We ran r²SCAN+D4 on GaGeTe (space group R-3m) and found that its lattice thermal conductivity along the most conductive direction at room temperature (BTE, r2SCAN) is 20.57 W/m·K.
When monoclinic Cd₂MgTe₃ (space group Cc) is calculated with r²SCAN+rVV10, the lattice thermal conductivity along the most conductive direction at room temperature (BTE, r2SCAN) is 3.66 W/m·K.
We ran r2SCAN on Bi6MoO12 (space group R-3) and found that its lattice thermal conductivity along the most conductive direction at room temperature (BTE, r2SCAN) is 1.55 W/m·K.
When CuAu-I ordered In₀.₅Ga₀.₅As (space group P4̄m2) is calculated with r2SCAN, the lattice thermal conductivity along the most conductive direction at room temperature (BTE, r2SCAN) is 22.15 W/m·K and the r2SCAN isotope effect P = (κ_pure − κ_nat)/κ_nat on the lattice thermal conductivity at room temperature is 0.51 %.
When CuMg30AlO32 (space group P4/mmm) is calculated with r2SCAN, the lattice thermal conductivity along the most conductive direction at room temperature (BTE, r2SCAN) is 21.62 W/m·K.
When chalcopyrite cadmium tin phosphide (temperature: 300, grain: 1) is calculated with r²SCAN+rVV10, the lattice thermal conductivity along the most conductive direction at room temperature (BTE, r2SCAN) is 16.98 W/m·K, the average lattice thermal conductivity κL at room temperature without isotope scattering (Boltzmann transport equation, r2SCAN) is 17.62 W/m·K, the four-phonon scattering fraction for heat-carrying modes at room temperature from the Boltzmann transport equation with r2SCAN is 18.5 %, the phonon MFP at 50% of cumulative κL at room temperature from the Boltzmann transport equation with r2SCAN is 313.7 nm, the lattice contribution to the thermal conductivity along a at room temperature (Boltzmann transport, r2SCAN functional) is 16.77 W/m·K and the lattice contribution to the thermal conductivity along b at room temperature (Boltzmann transport, r2SCAN meta-GGA) is 16.77 W/m·K. Experimentally, it has a thermal conductivity of 14 W/(m K) (chalcopyrite, 300 K).
When T2-Al₂MgC₂ is calculated with r2SCAN, the lattice thermal conductivity along the most conductive direction at room temperature (BTE, r2SCAN) is 21.95 W/m·K.
We ran r2SCAN on monoclinic AlCdCuTe₃ (space group Cm) and found that its lattice thermal conductivity along the most conductive direction at room temperature (BTE, r2SCAN) is 6.25 W/m·K.
When cubic ZnCo₂O₄ (zinc cobaltite) (space group Fd3̄m) (temperature: 300) is calculated with r2SCAN, the lattice thermal conductivity along the most conductive direction at room temperature (BTE, r2SCAN) is 57.78 W/m·K, the average lattice thermal conductivity κL at room temperature without isotope scattering (Boltzmann transport equation, r2SCAN) is 60.06 W/m·K, the four-phonon scattering fraction for heat-carrying modes at room temperature from the Boltzmann transport equation with r2SCAN is 4.0 %, the phonon MFP at 50% of cumulative κL at room temperature from the Boltzmann transport equation with r2SCAN is 211.5 nm, the lattice contribution to the thermal conductivity along a at room temperature (Boltzmann transport, r2SCAN functional) is 57.78 W/m·K and the lattice contribution to the thermal conductivity along b at room temperature (Boltzmann transport, r2SCAN meta-GGA) is 57.78 W/m·K.
When chalcopyrite copper gallium sulfide (space group I4̄2d) is calculated with r²SCAN+rVV10, the lattice thermal conductivity along the most conductive direction at room temperature (BTE, r2SCAN) is 13.53 W/m·K.
When Cd3BeTe4 (space group I-42m) (temperature: 300, grain: 20) is calculated with r²SCAN+rVV10, the lattice thermal conductivity along the most conductive direction at room temperature (BTE, r2SCAN) is 4.35 W/m·K, the average lattice thermal conductivity κL at room temperature without isotope scattering (Boltzmann transport equation, r2SCAN) is 4.14 W/m·K, the four-phonon scattering fraction for heat-carrying modes at room temperature from the Boltzmann transport equation with r2SCAN is 21.7 %, the phonon MFP at 50% of cumulative κL at room temperature from the Boltzmann transport equation with r2SCAN is 97.2 nm, the lattice contribution to the thermal conductivity along a at room temperature (Boltzmann transport, r2SCAN functional) is 4.35 W/m·K and the lattice contribution to the thermal conductivity along b at room temperature (Boltzmann transport, r2SCAN meta-GGA) is 4.35 W/m·K.
When MnIrO4 (space group Cmmm) (temperature: 300) is calculated with r2SCAN (remark: without scattering by electrons or spins; metallic, and in good metals electrons carry most of the heat; the lattice part leaves out scattering by electrons, so may be too high), the lattice thermal conductivity along the most conductive direction at room temperature (BTE, r2SCAN) is 56.90 W/m·K, the average lattice thermal conductivity κL at room temperature without isotope scattering (Boltzmann transport equation, r2SCAN) is 39.16 W/m·K, the lattice contribution to the thermal conductivity along a at room temperature (Boltzmann transport, r2SCAN functional) is 31.80 W/m·K, the lattice contribution to the thermal conductivity along b at room temperature (Boltzmann transport, r2SCAN meta-GGA) is 27.94 W/m·K and the lattice thermal conductivity along [001] at room temperature obtained by solving the BTE with r2SCAN force constants is 56.90 W/m·K.
When tetragonal Al₂GeSe (space group I4̄2d) is calculated with r2SCAN, the lattice thermal conductivity along the most conductive direction at room temperature (BTE, r2SCAN) is 23.03 W/m·K.
We ran r²SCAN+rVV10 on AgZnInTe3 (space group Cc) (temperature: 300) and found that its lattice thermal conductivity along the most conductive direction at room temperature (BTE, r2SCAN) is 2.34 W/m·K, its average lattice thermal conductivity κL at room temperature without isotope scattering (Boltzmann transport equation, r2SCAN) is 2.15 W/m·K, its four-phonon scattering fraction for heat-carrying modes at room temperature from the Boltzmann transport equation with r2SCAN is 24.0 %, its phonon MFP at 50% of cumulative κL at room temperature from the Boltzmann transport equation with r2SCAN is 109.9 nm, its lattice contribution to the thermal conductivity along a at room temperature (Boltzmann transport, r2SCAN functional) is 2.30 W/m·K and its lattice contribution to the thermal conductivity along b at room temperature (Boltzmann transport, r2SCAN meta-GGA) is 2.04 W/m·K.
We ran r²SCAN+D4 on GaTe (space group R3m) and found that its lattice thermal conductivity along the most conductive direction at room temperature (BTE, r2SCAN) is 18.53 W/m·K.
When trigonal LaLi₃Sb₂ (space group P3̄m1) is calculated with r2SCAN, the lattice thermal conductivity along the most conductive direction at room temperature (BTE, r2SCAN) is 3.96 W/m·K.
We ran r2SCAN on orthorhombic Ga₄CaSrO₈ (space group Imm2) and found that its lattice thermal conductivity along the most conductive direction at room temperature (BTE, r2SCAN) is 1.67 W/m·K.
We ran r2SCAN on alpha-zinc phosphate and found that its lattice thermal conductivity along the most conductive direction at room temperature (BTE, r2SCAN) is 2.62 W/m·K.
When BaY2Te4 (space group Pnma) is calculated with r²SCAN+rVV10, the lattice thermal conductivity along the most conductive direction at room temperature (BTE, r2SCAN) is 2.80 W/m·K.
We ran r2SCAN on tetragonal Zn₂GeS₄ (space group I4̄) (temperature: 300) and found that its lattice thermal conductivity along the most conductive direction at room temperature (BTE, r2SCAN) is 11.48 W/m·K, its average lattice thermal conductivity κL at room temperature without isotope scattering (Boltzmann transport equation, r2SCAN) is 11.65 W/m·K, its four-phonon scattering fraction for heat-carrying modes at room temperature from the Boltzmann transport equation with r2SCAN is 6.5 %, its phonon MFP at 50% of cumulative κL at room temperature from the Boltzmann transport equation with r2SCAN is 148.3 nm, its lattice contribution to the thermal conductivity along a at room temperature (Boltzmann transport, r2SCAN functional) is 11.48 W/m·K and its lattice contribution to the thermal conductivity along b at room temperature (Boltzmann transport, r2SCAN meta-GGA) is 11.48 W/m·K.
We ran r²SCAN+rVV10 on tetragonal GaBe₂CuTe₄ (space group I4̄2m) and found that its lattice thermal conductivity along the most conductive direction at room temperature (BTE, r2SCAN) is 22.54 W/m·K.
We ran r2SCAN on tetragonal Hf₂Ba₃O₇ (space group I4/mmm) and found that its lattice thermal conductivity along the most conductive direction at room temperature (BTE, r2SCAN) is 5.10 W/m·K.
When stannite silver zinc tin sulfide is calculated with r2SCAN, the lattice thermal conductivity along the most conductive direction at room temperature (BTE, r2SCAN) is 1.60 W/m·K.
We ran r²SCAN+rVV10 on CuPt-ordered GaAs₀.₅P₀.₅ (space group R3m) and found that its lattice thermal conductivity along the most conductive direction at room temperature (BTE, r2SCAN) is 44.26 W/m·K.